With HSE06, we obtain for monoclinic Sr4Hf2Ti2O11 [Pm, no. 6] (remark: doubtful: it includes the strain energy of another functional's geometry) an energy of mixing from Sr4Ti4O11 and Sr4Hf4O11 in the Pmm2 structure of 12.08 meV/atom.

With HSE06, we obtain for Sr4Hf3TiO11 [Pm] (remark: doubtful: it includes the strain energy of another functional's geometry) an energy of mixing from Sr4Ti4O11 and Sr4Hf4O11 in the Pmm2 structure of 4.315 meV/atom.

With r²SCAN+D3(BJ)-ATM, we obtain for monoclinic Sr4HfTi3O11 [Pm, no. 6] (remark: doubtful: it includes the strain energy of another functional's geometry) an energy of mixing from Sr4Ti4O11 and Sr4Hf4O11 in the Pmm2 structure of 4.866 meV/atom.